Simulation summary

According to binary-encounter-Bethe (BEB) theory on Hartree-Fock orbitals with an ωB97M-V threshold, gaseous Mg(EtCp)F (name: (ethylcyclopentadienyl)fluoromagnesium) (remark: this method missed its lab check) has a peak total electron-impact ionisation cross-section of 18.2 Å².
According to binary-encounter-Bethe (BEB) theory on G0W0 levels//ωB97X-D3(BJ), gaseous BCl2(hfac) (name: dichloro(hexafluoroacetylacetonato)borane) (remark: this method missed its lab check) has a peak total electron-impact ionisation cross-section of 25.1 Å².
According to binary-encounter-Bethe (BEB) theory on Hartree-Fock orbitals with an ωB97M-V threshold, gaseous SiF(NMe2)3 (name: tris(dimethylamino)fluorosilane) (remark: this method missed its lab check) has a peak total electron-impact ionisation cross-section of 26.7 Å².
At the binary-encounter-Bethe (BEB) theory on Hartree-Fock orbitals with an ωB97M-V threshold level, gaseous SnCl2(CO) (name: carbonyldichlorotin) (remark: this method missed its lab check) shows a peak total electron-impact ionisation cross-section of 12.6 Å².
At the binary-encounter-Bethe (BEB) theory on Hartree-Fock orbitals with an ωB97M-V threshold level, gaseous In(vinyl)3 (name: trivinylindium) (remark: this method missed its lab check) shows a peak total electron-impact ionisation cross-section of 19.1 Å².
According to binary-encounter-Bethe (BEB) theory on G0W0 levels//ωB97X-D3(BJ), gaseous PtOCl2 (name: dichlorooxoplatinum) (remark: not checked against measurements; a ground state's spin is unsure) has a peak total electron-impact ionisation cross-section of 13.7 Å² and an electron energy E_max at peak ionization cross section of 77 eV.
According to binary-encounter-Bethe (BEB) theory on Hartree-Fock orbitals with an ωB97M-V threshold, gaseous InH2Me (name: dihydrido(methyl)indium) (remark: this method missed its lab check) has a peak total electron-impact ionisation cross-section of 8.04 Å².
At the binary-encounter-Bethe (BEB) theory on Hartree-Fock orbitals with an ωB97M-V threshold level, gaseous BH2Ph (name: phenylborane) (remark: this method missed its lab check) shows a peak total electron-impact ionisation cross-section of 14.8 Å².
According to binary-encounter-Bethe (BEB) theory on G0W0 levels//ωB97X-D3(BJ), gaseous HfF4(PMe3) (name: tetrafluoro(trimethylphosphine)hafnium) (remark: not checked against measurements) has a peak total electron-impact ionisation cross-section of 20.6 Å² and an electron energy E_max at peak ionization cross section of 88 eV.
At the binary-encounter-Bethe (BEB) theory on G0W0 levels//ωB97X-D3(BJ) level, gaseous CHBr2 (name: dibromomethyl radical) (remark: this method missed its lab check) shows a peak total electron-impact ionisation cross-section of 10.9 Å².
According to binary-encounter-Bethe (BEB) theory on G0W0 levels//ωB97X-D3(BJ), gaseous TeCl4 (name: tellurium tetrachloride) (remark: this method missed its lab check) has a peak total electron-impact ionisation cross-section of 18.4 Å².
At the binary-encounter-Bethe (BEB) theory on G0W0 levels//ωB97X-D3(BJ) level, gaseous Ti(CH2SiMe3)Cl3 (name: trichloro(trimethylsilylmethyl)titanium) (remark: not checked against measurements) shows a peak total electron-impact ionisation cross-section of 29.5 Å² and an electron energy E_max at peak ionization cross section of 70 eV.
According to binary-encounter-Bethe (BEB) theory on G0W0 levels//ωB97X-D3(BJ), gaseous Zn(SH) (name: (sulfanyl)zinc) (remark: this method missed its lab check) has a peak total electron-impact ionisation cross-section of 7.95 Å².
According to binary-encounter-Bethe (BEB) theory on G0W0 levels//ωB97X-D3(BJ), gaseous Ge(NMe2)4 (name: tetrakis(dimethylamino)germane) (remark: this method missed its lab check) has a peak total electron-impact ionisation cross-section of 38.5 Å².
According to binary-encounter-Bethe (BEB) theory on G0W0 levels//ωB97X-D3(BJ), gaseous HCN (name: hydrogen cyanide) (remark: this method missed its lab check) has a peak total electron-impact ionisation cross-section of 3.63 Å².
According to binary-encounter-Bethe (BEB) theory on G0W0 levels//ωB97X-D3(BJ), gaseous C4F10 (name: decafluorobutane) (remark: this method missed its lab check) has a peak total electron-impact ionisation cross-section of 16.9 Å².
At the binary-encounter-Bethe (BEB) theory on Hartree-Fock orbitals with an ωB97M-V threshold level, gaseous In(OiPr) (name: isopropoxoindium) (remark: this method missed its lab check) shows a peak total electron-impact ionisation cross-section of 13.7 Å².
According to binary-encounter-Bethe (BEB) theory on G0W0 levels//ωB97X-D3(BJ), gaseous GeOI (name: iodooxogermanium) (remark: this method missed its lab check) has a peak total electron-impact ionisation cross-section of 10.1 Å².
At the binary-encounter-Bethe (BEB) theory on G0W0 levels//ωB97X-D3(BJ) level, gaseous MoCl5(NH2) (name: amidopentachloromolybdenum) (remark: not checked against measurements) shows a peak total electron-impact ionisation cross-section of 25.4 Å² and an electron energy E_max at peak ionization cross section of 69 eV.
At the binary-encounter-Bethe (BEB) theory on G0W0 levels//ωB97X-D3(BJ) level, gaseous HfCl3I (name: trichloroiodohafnium) (remark: not checked against measurements) shows a peak total electron-impact ionisation cross-section of 19.1 Å² and an electron energy E_max at peak ionization cross section of 64 eV.
At the binary-encounter-Bethe (BEB) theory on G0W0 levels//ωB97X-D3(BJ) level, gaseous P(CF3) (name: (trifluoromethyl)phosphorus) (remark: this method missed its lab check) shows a peak total electron-impact ionisation cross-section of 8.14 Å².
According to binary-encounter-Bethe (BEB) theory on G0W0 levels//ωB97X-D3(BJ), gaseous Ta(CF3)F4 (name: tetrafluoro(trifluoromethyl)tantalum) (remark: not checked against measurements) has a peak total electron-impact ionisation cross-section of 13.2 Å² and an electron energy E_max at peak ionization cross section of 117 eV.
According to binary-encounter-Bethe (BEB) theory on Hartree-Fock orbitals with an ωB97M-V threshold, gaseous AlH(NMe2) (name: (dimethylamido)hydridoaluminium) (remark: this method missed its lab check) has a peak total electron-impact ionisation cross-section of 11.5 Å².
At the binary-encounter-Bethe (BEB) theory on Hartree-Fock orbitals with an ωB97M-V threshold level, gaseous MnCp(CO)(PF3) (name: carbonyl(cyclopentadienyl)(trifluorophosphine)manganese) (remark: not checked against measurements; a ground state's spin is unsure) shows a peak total electron-impact ionisation cross-section of 20.5 Å² and an electron energy E_max at peak ionization cross section of 93 eV.